First-principles data

monoclinic Ag3Pd6Te (P21/m) | r2SCAN meta-GGA | net magnetic moment: 0.00 μB per atom
Sr2CrO4 (Immm) | r2SCAN+U | net magnetic moment: 0.00 μB per atom
orthorhombic BiLa3Te2 (Cmmm) | r2SCAN+rVV10 | net magnetic moment: 0.00 μB per atom
orthorhombic manganese selenite (Pnma) | r2SCAN meta-GGA | net magnetic moment: 0.00 μB per atom